{"compound": "chalcopyrite CuAlTe₂(110) on a defect chalcopyrite ZnIn₂Te₄(100) substrate", "method": "r2SCAN+rVV10 with HSE06 band edges", "valence band offset of CuAlTe₂ with respect to ZnIn₂Te₄ [eV]": -0.140, "conduction band offset of CuAlTe₂ with respect to ZnIn₂Te₄ [eV]": 0.525}
{"compound": "Pnma MoO3(100) on Immm CsO(011)", "method": "r2SCAN+rVV10 with HSE06 band edges", "valence band offset of MoO₃ with respect to CsO [eV]": -2.44, "conduction band offset of MoO₃ with respect to CsO [eV]": -2.47}
{"compound": "antiperovskite K₃OI(100) on a cubic Cu₃TaS₄(100) substrate", "method": "r2SCAN+rVV10 with HSE06 band edges", "valence band offset of K₃OI with respect to Cu₃TaS₄ [eV]": 1.08, "conduction band offset of K₃OI with respect to Cu₃TaS₄ [eV]": 0.591}
{"compound": "orthorhombic LaYO₃(100) on a cubic GaAs(100) substrate", "method": "r2SCAN+rVV10 with HSE06 band edges", "valence band offset of LaYO₃ with respect to GaAs [eV]": -3.23, "conduction band offset of LaYO₃ with respect to GaAs [eV]": 1.82}
{"compound": "monoclinic Mg₃P₂O₈(011) on a monoclinic HfZrO₄(102) [ferroelectric hafnia (210)] substrate, coincidence cell 2", "method": "r2SCAN+rVV10 with HSE06 band edges", "valence band offset of Mg₃P₂O₈ with respect to HfZrO₄ [eV]": -1.33, "conduction band offset of Mg₃P₂O₈ with respect to HfZrO₄ [eV]": 0.197}
{"compound": "orthorhombic MgSiN₂(010) on a loellingite FeAs₂(010) substrate", "method": "r2SCAN+rVV10 with HSE06 band edges", "valence band offset of MgSiN₂ with respect to FeAs₂ [eV]": -1.61, "conduction band offset of MgSiN₂ with respect to FeAs₂ [eV]": 2.65}
{"compound": "hexagonal AcBr₃(10-10) on a rhombohedral Al₂O₃(0001) substrate", "method": "r2SCAN+rVV10 with HSE06 band edges", "valence band offset of AcBr₃ with respect to Al₂O₃ [eV]": -0.895, "conduction band offset of AcBr₃ with respect to Al₂O₃ [eV]": -4.16}
{"compound": "P-3m1 ZrSe2(0001) on P-4m2 AlGaAs2(112) [zincblende (110)]", "method": "r2SCAN+rVV10 with HSE06 band edges", "valence band offset of ZrSe₂ with respect to AlGaAs₂ [eV]": -0.318, "conduction band offset of ZrSe₂ with respect to AlGaAs₂ [eV]": -1.22}
{"compound": "perovskite PrScO₃(001) on a tetragonal SnO₂(100) substrate", "method": "r2SCAN+rVV10 with HSE06 band edges", "remark": "4f levels left out", "valence band offset of PrScO₃ with respect to SnO₂ [eV]": -0.174, "conduction band offset of PrScO₃ with respect to SnO₂ [eV]": 3.04}
{"compound": "cubic ZrO₂(111) on a hexagonal GaN(10-10) substrate", "method": "r2SCAN+rVV10 with HSE06 band edges", "valence band offset of ZrO₂ with respect to GaN [eV]": -1.65, "conduction band offset of ZrO₂ with respect to GaN [eV]": 0.142, "observed": "the interface of GaN with ZrO2: valence band offset 1 eV (GaN's edge is the higher, film, ZrO2 by atomic layer deposition, XPS), conduction band offset 1.2 eV (ZrO2's edge is the higher, film, ZrO2 by atomic layer deposition, XPS)"}
{"compound": "trigonal CaZn₂As₂(10-11) on a tetragonal Ca₂ZnN₂(110) substrate", "method": "r2SCAN+rVV10 with HSE06 band edges", "valence band offset of CaZn₂As₂ with respect to Ca₂ZnN₂ [eV]": 1.06, "conduction band offset of CaZn₂As₂ with respect to Ca₂ZnN₂ [eV]": 0.674}
{"compound": "P-3m1 La2O2S(01-11) on Fd-3m Si(110), fit 2", "method": "r2SCAN+rVV10 with HSE06 band edges", "valence band offset of La₂O₂S with respect to Si [eV]": -2.24, "conduction band offset of La₂O₂S with respect to Si [eV]": 0.725}
{"compound": "P-3m1 Nd2O2S(01-11) on Pnma BaH2(100)", "method": "r2SCAN+rVV10 with HSE06 band edges", "remark": "4f levels left out", "valence band offset of Nd₂O₂S with respect to BaH₂ [eV]": -0.343, "conduction band offset of Nd₂O₂S with respect to BaH₂ [eV]": -0.334}
{"compound": "Fm-3m KBr(100) on I4/mmm Ca4Bi2O(001), fit 2", "method": "r2SCAN+rVV10 with HSE06 band edges", "valence band offset of KBr with respect to Ca₄Bi₂O [eV]": -4.70, "conduction band offset of KBr with respect to Ca₄Bi₂O [eV]": -0.105}
{"compound": "cubic SrO(100) on a tetragonal AgInSe₂(101) substrate", "method": "r2SCAN+rVV10 with HSE06 band edges", "valence band offset of SrO with respect to AgInSe₂ [eV]": -0.775, "conduction band offset of SrO with respect to AgInSe₂ [eV]": 3.12}
{"compound": "cubic Mg₂Ge(110) on a cubic BP(110) substrate", "method": "r2SCAN+rVV10 with HSE06 band edges", "valence band offset of Mg₂Ge with respect to BP [eV]": 0.702, "conduction band offset of Mg₂Ge with respect to BP [eV]": -0.827}